First-principles data

- amorphous SiO$_{2}$ with 4.1×10¹⁴ OH/cm², reaction O-[C8H11O2Si]* + HfCl4 → O-HfCl3* + [C8H11O2Si]Cl at a full inhibitor layer of trimethoxy(phenyl)silane (bound by SiPh(OMe)3 + H* → SiC8H11O2* + CH4O; 2.1 per nm²), A = 1.45 nm² per cell: rev-vdW-DF2//r²SCAN+rVV10 (remark: not checked against measurements; one patch of a glass that a learned potential made; the slab has a lower form) saddle-point energy relative to the isolated reactants 1.37 eV, activation barrier relative to the adsorbed state 2.43 eV, ΔE, separated reactants → adsorbed products 0.37 eV, ΔE$_{rxn}$ (separated reactants → separated products) 0.88 eV